{"compound": "thermal ALD of NiSi on Ni/Si-terminated NiSi(111) from Ni(iPr-amd)2, then SiHCl3, then H2", "system": "doses: 10 Pa for 2 s then 100 Pa for 10 s then 100 Pa for 10 s, with 5 s purges, iPr-amd: N,N'-diisopropylacetamidinate", "method": "a mean-field microkinetic model on optB88-vdW//rev-vdW-DF2 (worse than guessing on published processes)", "remark": "this model missed its lab check; growth from the precursor alone may be false; the precursor already loosens a ligand as it lands; the model has no sink for the precursor's carbon, so any that stays limits growth; no growth of NiSi, with solid C favoured; that may be false, as this functional puts deposition too far uphill", "net Ni gain per ALD cycle at a substrate temperature of 200 °C [atoms/nm²]": 0.00, "net Si gain per ALD cycle at a substrate temperature of 200 °C [atoms/nm²]": 0.00}